Calculated properties

1. Cu1 Nb1 Zn11 [C2/m]: r²SCAN ρλ along the worst axis 23.9 ×10⁻¹⁶ Ω m²
2. NiPt8 [I4/mmm]: r²SCAN ρλ along the worst axis 6.74 ×10⁻¹⁶ Ω m², spin polarization of the current 10 %
3. Co1 Ni9 Zr2 [P4/mmm]: r²SCAN ρλ along the worst axis 36.8 ×10⁻¹⁶ Ω m², spin polarization of the current 21 %
4. Mg1 Sn1 Ta1 [P4/nmm]: r²SCAN ρλ along the worst axis 67.3 ×10⁻¹⁶ Ω m²